DFT results

- amorphous Ga-Zn oxide (Ga:Zn = 5:1), Ga atom (with a share of the trapped electrons; neighbours O at 1.90, 1.90 and 2.05 Å; nearest metal Ga at 2.55 Å; 1.69 Å from the defect) at an O vacancy (charge 0; the missing O was bonded to 3 Ga; nearest metals Ga at 1.5 Å, Ga at 1.7 Å, Ga at 2.9 Å, Ga at 3.0 Å and Zn at 3.5 Å): r2SCAN (remark: a learned potential made the glass) s-electron gain inside the atomic sphere vs. the same atom with no defect 0.10
- Si3N4/GaN (polar faces), Si atom (bonded to 2 N at 1.76 to 1.77 Å and 2 Si at 2.41 to 2.48 Å; 1.8 Å from the defect's centre; 4.5 Å into the amorphous Si3N4 from the interface at the Ga face (0001) of GaN) at an N vacancy (charge -1; 5.1 Å into the amorphous Si3N4 from the interface at the Ga face (0001) of GaN) in a stack: r2SCAN ΔSCF on HSE06 geometries (remark: atoms' shifts narrowly missed their lab check; one small model of the interface; includes a wider rearrangement of the stack; atoms move off their sites; a lower structure may be missing; the frozen core made Si's shifts 12% too large in test molecules) Si 2p CLS vs. mean BE inside defect-free a-Si3N4 -1.96 eV
- H2O2 + Hf(OH)3(NHHf(OH)3) → Hf(OH)3(OOH) + Hf(OH)3(NH2) (in water), 1 molar in pure water, molecules treated as undissociated, explicit solvent omitted: LC-ωPBE-D3(BJ)/SMD//B3LYP-D4 (remark: checked against only a few measurements) ΔG at 25 °C -63.9 kJ mol⁻¹
- bare Mo(110) surface, C atom (bonded to 3 H and N; one of 4 alike) of intact adsorbed SiH2(NMe2)2, at a coverage of 0.89/nm²: r2SCAN+rVV10 smallest bond length d(C–H) 1.09 Å, C-H bond length (max) 1.10 Å, C–N bond length 1.45 Å, z − z(top heavy atom of the adsorbate-free surface) 4.0 Å
- Ag atom dissolved interstitially in amorphous Al3O3N, for q = +2, averaged over cells with only the lowest-energy site of each counted: r2SCAN (remark: a learned potential made the glass; charge or spin leaves the guest in some cells) QTAIM charge of Ag 0.56 e, total magnetic moment 1 μ_B
- Ge(110) with a monolayer of H (one on each outermost Ge atom), etch step (*Ge)(*GeH)2GeCl + HF(g) → (*Ge)(*GeH)GeClF + *GeH2 (HF breaking the Ge-Ge chain bond), A_cell = 1.36 nm²: transition-state theory on RPBE//r2SCAN+rVV10 (remark: r2SCAN+rVV10 missed its lab check on barriers) log10 of the forward rate per vacant site (s⁻¹) from the gas at a reactant partial pressure of 1 Torr and 25 °C -35.0, log10 of the forward rate per vacant site (s⁻¹) from the gas at a reactant partial pressure of 1 Torr and 250 °C -18.6, log10 of the forward rate per vacant site (s⁻¹) from the gas at a reactant partial pressure of 1 Torr and 600 °C -9.8, log10 of the rate constant in s⁻¹ for reaction from the adsorbed state at 25 °C -27.4
- bare AlN(10-10), ordered monolayer of the thiol C2H6S (R-SH → RS* + H*, R = ethyl, H* on a surface anion), 4.32 molecules per nm², 2 per cell: rev-vdW-DF2 (remark: this kind of calculation missed its lab check; such changes were mostly too negative) work function shift relative to the uncoated surface, from the vacuum potential step in the absence of band bending -0.52 eV
- Ge–O bond cleavage of the Ge(GeH3)(OH)2–OGeH3 cluster (native GeOx model) by HF in water, 3 additional explicit water molecules, 1 M etchant, associative mechanism: B3LYP-D4/C-PCM (remark: this method missed its lab check) ΔG at 25 °C from the lower to the upper of the two points defining the ωB97M-V barrier 54.4 kJ mol⁻¹